## a-TiO2 (4.1 OH nm⁻²) with adsorbed Mo(CO)5 formed from Mo(CO)6 by release of CO, H2 adsorbed, 1.46 nm² cell
transition-state theory on optB88-vdW//r²SCAN+rVV10 results
remark: not checked against measurements; one patch of a glass that a learned potential made
log10 of the rate constant of molecular desorption in s⁻¹ (150 °C): 12.5
log10 of the rate constant of molecular desorption in s⁻¹ (250 °C): 12.5
log10 of the rate constant of molecular desorption in s⁻¹ (350 °C): 12.5
log10 of the rate constant of molecular desorption in s⁻¹ (450 °C): 12.4

## an extra Al atom in amorphous ZrSiO4, Fermi level at mid-gap
HSE06 on r²SCAN geometries results
remark: not checked against measurements; a learned potential made the glass
most stable charge state: 3 e

## zircon-type hafnium silicate, phosphorus-on-silicon substitution
DD-RSH-CAM results
remark: this charge state isn't settled
distance from the P atom to its nearest neighbour, O (charge +1): 1.52 Å
displacement of the P atom from the lattice site (charge +1): 0.00 Å
distance from the P atom to its nearest neighbour, O (charge -1): 1.55 Å
displacement of the P atom from the lattice site (charge -1): 1.10 Å
distance from the P atom to its nearest neighbour, O (charge -3): 1.67 Å
displacement of the P atom from the lattice site (charge -3): 0.90 Å

## α-aluminum oxide, nitrogen-on-oxygen substitution, neutral, 1 unpaired electron, 1e20 defects/cm³
r²SCAN + T-matrix and Boltzmann transport results
remark: this method missed its lab check; leaves out scattering by the defect's spin or reorientation
lattice thermal conductivity at 300 K (perpendicular to c): 37.9 W/(m K)
lattice thermal conductivity at 300 K (along c): 39.5 W/(m K)

## gas-phase electron–MoH(CO)3 collision process yielding the Mo(CO)3⁺ fragment ion, a neutral H atom and 2 free electrons
CCSD(T)//ωB97X-D3(BJ) results
remark: not checked against measurements
thermochemical threshold energy at 0 K: 9.74 eV

## a-Ga-Zn-O (cation ratio Ga:Zn = 1:2), Ga atom (bonded to 5 O; 3.86 Å from the defect) at interstitial H (charge +1; as a hydroxyl; nearest metals Ga at 2.4 Å, Zn at 2.5 Å, Zn at 2.6 Å, Ga at 2.8 Å and Zn at 3.1 Å)
LAK on r²SCAN geometries results
remark: such values missed their lab check; a learned potential made the glass
quadrupole coupling C_Q of ⁷¹Ga: -11.5 MHz

## reaction SbClBr(g) → SbCl(g) + Br(g)
B2GP-PLYP-D3(BJ)//ωB97X-D3(BJ) results
remark: not checked against measurements
bond dissociation energy at 0 K: 2.68 eV

## amorphous SiO2 with 4.1 OH/nm², reaction O-[C5H13O2Si]* + MoCl5 → O-MoCl4* + [C5H13O2Si]Cl at a full inhibitor layer of trimethoxy(propyl)silane (bound by Si(nPr)(OMe)3 + H* → SiC5H13O2* + CH4O; 2.8 per nm²), 1.45 nm² cell
r²SCAN+rVV10 results
remark: an unconfirmed saddle; one patch of a glass that a learned potential made; the slab has a lower form
Bader charge of the reacting O atom at the transition state: -1.42 e
Bader charge of the reacting Si atom at the transition state: 3.17 e
Bader charge of the reacting Mo atom at the transition state: 2.23 e
Bader charge of the reacting Cl atom at the transition state: -0.51 e

## rhombohedral antimony(III) telluride in No. 166, aluminum-on-antimony substitution, with the pure elements as reservoirs
rev-vdW-DF2 with HSE06 band edges results
remark: an unsure finite-size correction; not checked against measurements
formation energy with Fermi level in mid gap: -0.57 eV
most stable charge with Fermi level in mid gap: 0.00 e

## amorphous phase of In-Ga-Zn-O with 1:1:2 cation stoichiometry, O atom (bonded to 2 In and 1 Zn; 2.58 Å from the defect) at an O vacancy holding two H (charge 0; as two H on metals; the missing O was bonded to 2 In and 2 Zn; nearest metals Zn at 1.8 Å, In at 2.2 Å, In at 2.4 Å, Zn at 3.0 Å and Ga at 3.4 Å)
HSE06 on r²SCAN geometries results
remark: such values missed their lab check; a learned potential made the glass
quadrupole coupling C_Q of ¹⁷O: 5.10 MHz

## beta-Si3N4 in P63/m, Mg on Si's site next to a vacancy of N, in its lowest form at each charge
DFT (r2SCAN) results
remark: not checked against measurements
transition level above valence band (+1/-1): 0.67 eV
pressure coefficient of the transition level's height above the valence band (+1/-1): -23 meV/GPa
pressure coefficient of the transition level's depth below the conduction band (+1/-1): 37 meV/GPa

## dissociative electron attachment to gas-phase SnClI yielding SnCl⁻ + I
B2GP-PLYP-D3(BJ)//ωB97X-D3(BJ) results
remark: not checked against measurements
thermochemical threshold energy at 0 K: 1.47 eV

## amorphous phase of In-Ga-Zn-O with 10:1:1 cation stoichiometry, O atom (bonded to 4 In; 3.11 Å from the defect) at an O vacancy (charge 0; the missing O was bonded to 3 In; nearest metals In at 1.3 Å, In at 1.9 Å, In at 2.5 Å, In at 3.6 Å and In at 3.6 Å)
DFT (r2SCAN) results
remark: such values missed their lab check; a learned potential made the glass; includes a lasting rearrangement of the glass
quadrupole coupling C_Q of ¹⁷O: 2.07 MHz
field-gradient asymmetry η: 0.65

## an isolated pair of neutral Tc and W atoms, lowest electronic state found, spin-unrestricted
scalar-relativistic Hartree-Fock results
remark: unlike r2SCAN's
net number of unpaired spins (0.4 Å apart): 3
net number of unpaired spins (0.8 Å apart): 1

## rutile TiO2 with 5 Hf for Ti in 8 formula units, one quasi-random cell, stress-free, space group Imm2, the ideal rutile cell's axes a ≤ b
r²SCAN+rVV10 results
remark: this method missed its lab check; the cell is polar, so this may be a frozen ferroelectric's response; undoped rutile TiO2 comes out much too soft
soft-mode frequency along a: 196 cm-1
soft-mode frequency along b: 196 cm-1
soft-mode frequency along c: 252 cm-1
soft-mode share of the ionic permittivity along a: 0.45
soft-mode share of the ionic permittivity along b: 0.45
soft-mode share of the ionic permittivity along c: 0.68

## ScAl7N8 in Cm, interstitial Cl, an ordered alloy
hybrid DFT (HSE06) results
remark: a lower state may be missing; not converged with the cell's size; the host's gap may be too narrow; the guest may have taken a host atom's site; this method missed its lab check
transition level above valence band (+3/+2): 0.80 eV
transition level below conduction band (+3/+2): 4.58 eV

## the reaction 1/2 RuSi(s) + SiH3N(CH3)2(g) → 1/4 Ru2Si3(s) + 1/4 Si3N4(s) + 1/2 H2(g) + 2 CH4(g)
RPBE//rev-vdW-DF2 results
remark: not checked against measurements
electronic reaction energy: -3.00 eV
reaction free energy with each gas at 1 bar (200 °C): -3.67 eV
reaction free energy with each gas at 1 bar (300 °C): -3.81 eV
reaction free energy with each gas at 1 bar (400 °C): -3.94 eV

## atomic N adsorbed on bare Cu(100), coverage 0.99 per nm²
rev-vdW-DF2 results
remark: the same calculation in r2SCAN+rVV10 missed its lab check
adsorption energy (negative if bound): -4.71 eV
adsorption energy (against half a free N2 molecule): 0.45 eV

## surface-bound CH3CH(CH3)NCCH3 on aluminum-terminated θ-CuAl2(001)
rev-vdW-DF2 results
net Bader charge on the adsorbate: -1.73 e
work function change on adsorption (one adsorbate per 1.46 nm²): -0.31 eV
highest harmonic wavenumber of the adsorbate: 3010 cm-1

## h-BN in P63/mmc, W on B's site
hybrid DFT (HSE06) results
remark: spin-orbit coupling matters here, and is left out; less sure for a partly filled d or f shell; a charge may not be stable; the host's gap may be too narrow
transition level above valence band (-1/-2): 5.46 eV
transition level below conduction band (-1/-2): 0.06 eV

## amorphous In-Ga-Zn oxide (In:Ga:Zn = 1:4:1), Zn atom (neighbours O at 1.90, 1.96, 1.98, 2.11 and 2.30 Å; nearest metal Ga at 2.70 Å; 5.19 Å from the defect) at an O vacancy (charge +1; the missing O was bonded to 1 In, 1 Ga and 1 Zn; nearest metals Ga at 1.7 Å, In at 2.0 Å, Zn at 2.5 Å, Ga at 3.2 Å and Ga at 3.5 Å)
HSE06 on r²SCAN geometries results
remark: not checked against measurements; a learned potential made the glass; the isotropic part lacks core polarization; this form is never the stable one in HSE06
isotropic ⁶⁷Zn hyperfine coupling: 8.2 MHz
principal ⁶⁷Zn hyperfine value (smallest in size): 7.4 MHz
principal ⁶⁷Zn hyperfine value (middle in size): 7.6 MHz
principal ⁶⁷Zn hyperfine value (largest in size): 9.5 MHz

## gas-phase reaction MgCp2(PMe3) → MgCp2 + PMe3
CCSD(T)//PBE0-D3(BJ) results
remark: not checked against measurements
bond dissociation enthalpy at 298 K: 27.4 kJ/mol

## tausonite (STO), copper-on-strontium substitution
DFT (r2SCAN) results
distance from the Cu atom to its nearest neighbour, O (charge +1): 1.84 Å
displacement of the Cu atom from the lattice site (charge +1): 1.41 Å
distance from the Cu atom to its nearest neighbour, O (charge 0): 1.95 Å
displacement of the Cu atom from the lattice site (charge 0): 1.30 Å
distance from the Cu atom to its nearest neighbour, O (charge -1): 1.98 Å
displacement of the Cu atom from the lattice site (charge -1): 0.93 Å

## bare TiN(100) surface, reaction Mo(NMe2)4 → C8H23MoN4* + H* (by C-H scission, on the surface's metal atoms; Mo(NMe2)4 = tetrakis(dimethylamido)molybdenum) at a full inhibitor layer of butanethiol (bound by BuSH → C4H9S* + ½ H2; 5.6 per nm²), 1.78 nm² cell, gas at 10 Pa
transition-state theory on rev-vdW-DF2//r²SCAN+rVV10 results
remark: not checked against measurements; from a constrained structure, not a true saddle; its electronic state is in doubt; the final products' energy is unknown; the reference layer relaxed to a lower form; with estimated vibrations
log10 of the net rate per site in s⁻¹, ignoring competing reactions (150 °C): -78.1
log10 of the net rate per site in s⁻¹, ignoring competing reactions (250 °C): -64.5
log10 of the net rate per site in s⁻¹, ignoring competing reactions (350 °C): -55.2